Simulation summary

DFT (PBEsol) run on cubic LiRhAl2 in Fm-3m, no. 225 (remark: not checked against measurements) finished: resistivity–mean free path product, constant-λ approximation = 8.32 ×10⁻¹⁶ Ω m²
r2SCAN+rVV10 run on Ti-alloyed polar Pca2₁ ZrO2 with Ti on 12.5% of cation sites, fully relaxed, one Zr28Ti4O64 SQS, uniform switching through the tetragonal P4_2/nmc structure finished: average displacement of the anions with respect to the cations = 0.550 Å, average effective charge carried by an anion during switching = -1.97 e
RPBE//rev-vdW-DF2 run on Al(Me-amd)(CH3)2 adsorbed on Ni(111), Me-amd: N,N'-dimethylacetamidinate (remark: the same calculation in rev-vdW-DF2 missed its lab check) finished: adsorption energy E_ads (negative = bound) = 0.36 eV, E_f (vs. Al(s), CH4(g), NH3(g), H2(g)) = 5.99 eV
rev-vdW-DF2//r2SCAN+rVV10 run on CuCl2(001), reaction Cu* + Cl* + HBr(g) → CuBr* + HCl(g) at a top Cu atom (originally bonded to 4 Cl), 1.67 nm² cell (remark: not checked against measurements; a lower magnetic state may exist; its electronic state is in doubt) finished: ligand uptake energy (negative = exothermic) = -0.16 eV
r2SCAN on HSE06 geometries run on 4H-silicon carbide in P63mc, no. 186, Va(C)–B(Si) pair, 4H polytype, charge 0, spin 1/2, on the hexagonal site of C and the quasi-cubic site of Si, about Cs symmetry, nucleus: C with 4 Si at 1.87 to 1.88 Å, 1.88 Å from the atom with the most spin finished: Voronoi atomic spin population ρ = 0.037 electrons
transition-state theory with Eckart tunneling on ωB97M-V//ωB97X-D3(BJ) run on the gas-phase ligand exchange NbF5 + Si2H6 → NbHF4 + SiH3SiH2F (remark: not checked against measurements) finished: log10 of the per-collision reaction probability at 100 °C in the high-pressure limit = -14.9, log10 of the per-collision reaction probability at 200 °C in the high-pressure limit = -12.7, log10 of the per-collision reaction probability at 300 °C in the high-pressure limit = -11.3, log10 of the per-collision reaction probability at 400 °C in the high-pressure limit = -10.3
optB88-vdW on rev-vdW-DF2 geometries run on bare α-Al2O3(0001) slab, ordered monolayer of the thiol C12H26S (R-SH → RS* + H*, R = dodecyl, H* on a surface anion) (remark: this kind of calculation missed its lab check) finished: coverage Γ of lowest E per molecule (tested at 2.56, 3.41 and 5.11) = 3.41 molecules/nm²
r2SCAN on r2SCAN+rVV10 geometries run on pristine p(2×2)-reconstructed Si(100) with buckled dimers, Cl atom (bonded to Al) of intact adsorbed AlCl3, 0.85 nm⁻² coverage finished: ground-state Bader charge of Cl = -0.79 e, Bader charge on core-ionised Cl, counting the hole's positive charge = 0.02 e, Bader electrons gained by the adsorbate upon core-hole creation (overestimates the charge transfer) = 0.36
rev-vdW-DF2 run on supported cluster of 5 silver atoms on bare β-Si3N4(0001), not reacted with the substrate (remark: the same calculation in r2SCAN+rVV10 missed its lab check; the surface is metastable, as it has a lower form; the flat form isn't level) finished: energy of the heaped or upright form less the flat-lying form = 0.00 eV
B2GP-PLYP-D3(BJ)//ωB97X-D3(BJ) run on gas-phase dissociative ionization e⁻ + AlH3(SMe2) → AlH2(SMe2) + H⁺ + 2 e⁻ (remark: not checked against measurements) finished: reaction threshold energy from thermochemistry at 0 K = 17.16 eV
HSE06 ΔSCF on r2SCAN+rVV10 geometries run on Si0.5Ge0.5(100)-(2×1), with one H on each dimer atom, O atom (bonded to 2 Si of the surface) of adsorbed atomic O, coverage 0.82 per nm² (remark: not checked against measurements; one random arrangement of the alloy; a bond of the surface opens) finished: ΔE_B(O 1s) relative to O bound to 2 H in H2O(g) = -4.15 eV
transition-state theory on rev-vdW-DF2//r2SCAN+rVV10 run on clean Mo(110), MoCl5 adsorbed on a full inhibitor layer of isopropanol (bound by iPrOH → C3H7O* + ½ H2; 3.9 per nm²), lateral cell area 1.54 nm², under 10 Pa of gas (remark: not checked against measurements; the inhibitors move aside, over an unknown barrier; with estimated vibrations) finished: log₁₀ of the equilibrium fractional surface coverage of the undissociated molecule at 400 °C, reactions excluded = 0.0